Calculated properties

Within HSE06, a substitutional S impurity at the Ge site (5-fold site) in tetragonal Ru2Ge3 (1/24 substitution) is found to have a calculated largest Eg near the Fermi energy of 0.631 eV and a calculated HOMO-LUMO energy gap ΔEHL of 0.150 eV. As measured, undoped Ru2Ge3 (tetragonal (high-temperature), P-4c2) has a band gap of 0.34 eV (high-temperature phase, from resistivity, resistivity vs temperature).
Within r²SCAN, hexagonal Mn2Ge (P-62m, hexagonal) is found to have a magnetization M of 2.09 μB/atom.